Calculated properties

SevenNet-0 (machine-learned potential) gives ordered ZnSn0.5Ge0.5As2 (#82) a formation energy of -0.18 eV/atom. PET-OMat-S+D3(BJ) (machine-learned potential) gives ordered Mg0.2Cd0.6Zn0.2Te (#160) a formation energy of -0.44 eV/atom.